Crystal	Symmetry	System	Functional	Remark	Result	measured
β-Sn	I41/amd	-	DFT-HSE06	-	calculated E$_{gap}$ 0.0 eV	band gap 0 eV (a metal, no gap)
orthorhombic AgSn$_{2}$Se$_{3}$(010) slab	Immm	8.6 Å slab	DFT-PBEsol	-	work function Φ 4.5 eV	-
tetragonal Fr$_{3}$LuF$_{6}$	I4/m	point defect $\mathrm{V_{F}}^{0}$ (4-fold site), supercell size: 30 atoms	r2SCAN+D3(BJ)	-	cell spin magnetic moment 1 μB; maximum site-projected spin moment 0.039 μB	-
tetragonal Rb$_{2}$MgCl$_{2}$I$_{2}$(100) slab	I4/mmm	10.2 Å slab	mBEEF	doubtful: it includes the strain energy of another functional's geometry	specific surface energy 0.2 J/m^2	-
Ru$_{3}$Ir$_{2}$NiAl$_{2}$	-	(110) thin film, roughly 8 angstroms thick, using the ordered phase's crystallographic axes	TASK	-	work function Φ 4.8 eV	-
tetragonal Ni$_{9}$InSn$_{2}$	P4/mmm	point defect $\mathrm{V_{Ni}}^{0}$ (site 3 of 4), supercell size: 48 atoms	DFT-r2SCAN	-	average outward relaxation of the first-neighbor shell around the defect -0.008 Å; maximum host-atom displacement 0.080 Å	-
cubic Laves phase YbFe2	Fd-3m	-	DFT-r2SCAN	doubtful	density of states within about 0.4 eV of the Fermi energy 2.383 states/eV per atom	-
orthorhombic MnFe$_{3}$Co(100) slab	Imm2	3.6 Å slab	HISS	-	density of states within about 0.2 eV of the Fermi energy 0.165 states/eV per atom; spin polarization near the Fermi level 51.34 %; maximum site-projected spin moment 4.138 μB	-
PdSe2	Pa-3	Sn substituting for Pd, 1 in 8	DFT-r2SCAN	-	a 6.322 Å; avg. dopant–NN distance (6 neighbors) 2.857 Å; per-atom volume change ΔV/V$_{0}$ 4.170 %	-
orthorhombic Co$_{2}$HfCSi	Cmcm	-	r2SCAN+rVV10	-	density of states within about 0.4 eV of the Fermi energy 0.689 states/eV per atom	-
MoIr5	C2/m	(010) surface, 7.7 Å film	r2SCAN+SOC	doubtful: it includes the strain energy of another functional's geometry	specific surface energy 3.3 J/m^2	-
NaBa3Ru2O9	P63/mmc	Sb substituting for Ru, 1 in 4	DFT-HSE06	not the ground state	calculated largest energy gap near the Fermi level 1.220 eV; calculated energy separation between the highest filled and lowest empty states 0.157 eV; cell spin magnetic moment 7 μB; maximum site-projected spin moment 1.354 μB	-
rhombohedral MgHg$_{2}$Zn$_{2}$Te$_{5}$(11$\bar{2}$0) slab	R3m	6.7 Å slab	DFT-PBEsol	-	calculated lowest direct band-gap energy E$_{dir}$ 1.335 eV	-
monoclinic MgTi$_{5}$Ni$_{6}$	C2/m	point defect $\mathrm{Ta_{Ti}}$ (site 2 of 3), 1 of 10 replaced	rVV10	-	density of states within about 0.4 eV of the Fermi energy 1.068 states/eV per atom	-
hexagonal Y$_{5}$Si$_{3}$	P6$_{3}$/mcm	point defect $\mathrm{Ti_{Y}}$ (15-fold site), 1 of 20 replaced	vdW-DF2	-	density of states within about 0.4 eV of the Fermi energy 0.682 states/eV per atom	-
orthorhombic Ag$_{2}$GeSbS$_{4}$(110) slab	Pmn2$_{1}$	10.3 Å slab	optPBE-vdW	doubtful: it includes the strain energy of another functional's geometry	specific surface energy 0.1 J/m^2	-
orthorhombic YRh$_{2}$Bi$_{2}$	Pmmn	point defect $\mathrm{Bi_{i}}^{0}$, supercell size: 30 atoms	revTPSS	-	density of states within about 0.4 eV of the Fermi energy 0.551 states/eV per atom	-
tetragonal Ag$_{2}$Al(100) slab	P4/nmm	5.7 Å slab	WC	-	work function Φ 4.5 eV	-
tetragonal Ni$_{7}$GaAs$_{2}$	I4/mmm	-	DFT-PBEsol	-	K$_{0}$ 187 GPa	-
monoclinic InGa$_{5}$As$_{3}$Sb$_{3}$	Pm	-	r2SCAN+SOC	-	calculated energy separation between the highest filled and lowest empty states 0.000 eV	-
titanium(IV) oxide-II	-	point defect $\mathrm{Mn_{Ti}}$, 1 of 8 replaced	r2SCAN+rVV10	-	cell spin magnetic moment 3 μB; maximum site-projected spin moment 2.602 μB	-
tetragonal Ti$_{3}$MoCo$_{2}$(101) slab	P4/mmm	11.4 Å slab	HISS	-	work function Φ 3.9 eV	-
orthorhombic neptunium diantimonide(110) slab	Cmce	4.3 Å slab	DFT-PBEsol	-	average nearest-neighbor distance ⟨d$_{NN}$⟩ 2.963 Å; height difference between the highest and lowest nuclei in the film 2.755 Å; shortest interatomic distance d$_{min}$ 2.906 Å	-
SrCoSeO6	P312	-	DFT-r2SCAN	-	a 4.847 Å; lattice parameter c 5.443 Å	-
orthorhombic V$_{3}$CrMn(001) slab	Cmcm	8.1 Å slab	r2SCAN+rVV10	-	work function Φ 4.9 eV	-
trigonal Hf$_{3}$STe$_{5}$	P3m1	point defect $\mathrm{As_{Te}}$ (site 5 of 5), 1 of 20 replaced	r2SCAN+D3(BJ)	-	density of states within about 0.4 eV of the Fermi energy 0.196 states/eV per atom	-
Hf2Zr2NbS10	P3m1	neutral Hf vacancy (site 2 of 2), 45-atom cell	HISS	doubtful: the cells may differ in a second way, such as a distortion that only some of them made, so their differences needn't come from the stated change	density of states within about 0.4 eV of the Fermi energy 0.038 states/eV per atom	-
MAX-phase Ti$_{2}$GaN	-	point defect $\mathrm{Sn_{Ti}}$, 1 of 16 replaced	r2SCAN+SOC	-	density of states within about 0.4 eV of the Fermi energy 0.422 states/eV per atom	-
triclinic Si$_{2}$SeS	P1	-	DFT-HSE06	doubtful: it includes the strain energy of another functional's geometry	mixing enthalpy with respect to Cmc21 SiSe and Cmc21 SiS 0.358 meV per atom	-
In3Al5P6Sb2	Cm	-	WC	-	density of states within about 0.4 eV of the Fermi energy 0.086 states/eV per atom	-
monoclinic Bi$_{4}$Se$_{3}$S$_{5}$	Cm	-	rev-vdW-DF2	-	volume per atom 25 Å^3/atom	-
In2Te	P-3m1	Bi substituting for Te, 1 in 9	DFT-r2SCAN	doubtful	density of states within about 0.4 eV of the Fermi energy 0.260 states/eV per atom	-